With RPBE//r²SCAN+rVV10, we obtain for the reaction In(acac)3* + 3 H* (on O) → In vacancy holding 3 H + In(acac)3(g) at a top In atom (originally bonded to 5 O) on In2O3 (bixbyite), (111) surface, no adsorbates (1.78 nm² surface cell) (remark: not checked against measurements; a state may be metastable; crowded by its periodic images) an E_des(etch product) of -0.73 eV.

With r²SCAN+rVV10, we obtain for a pseudomorphic Pt film on the bare Ta-terminated θ-TaN(0001) surface (overlayer coverage Θ = 1 monolayer) (remark: the slab's magnetism may be an artefact) a work function (WF) of 4.36 eV, a d_min between first-ML atoms and substrate Ta of 2.68 Å, an average Bader charge of the first-layer atoms of -0.62 e, an abs(μ_spin) per atom (Hirshfeld, top layer) of 0.00 μ_B and a d-band center of the top layer relative to the Fermi level of -3.09 eV.